Zn3TiO5 (Pmn21)
functional: DFT (r2SCAN)
theoretical density: 5.37 g/cm3
energy relative to the most stable decomposition products: 40 meV atom⁻¹
cohesive energy per atom: 4.76 eV/atom

Fe16Al4Ge3O32 (P1)
functional: DFT (r2SCAN)
ΔEf: -1.90 eV/atom

TiNb2MoAs4 (Pm)
functional: DFT (r2SCAN)
magnetic moment per atom: 0.00 μB/atom

BeB2 (F-43m)
functional: DFT (r2SCAN)
theoretical density: 2.55 g/cm3
energy relative to the most stable decomposition products: 97 meV atom⁻¹
cohesive energy per atom: 5.40 eV/atom
lab value: BeB2 (phase not stated): density 2.42 g/cm³ (theoretical density)

Fe23O32 (Cm)
functional: r2SCAN+U
site magnetic moment (max.): 3.94 μB
saturation magnetization: 0.77 T
energetic preference for ferromagnetism over the lowest-lying alternative ordering: -187 meV per magnetic atom

B28C3 (P1)
functional: DFT (r2SCAN)
bulk modulus K: 236 GPa

K4CdSF4 (I4/mmm)
functional: GW (G₀W₀@HSE06)
calculated band-gap energy: 1.89 eV

CaMgCoSnS4 (P21/m)
functional: DFT (r2SCAN)
ΔEf: -1.19 eV/atom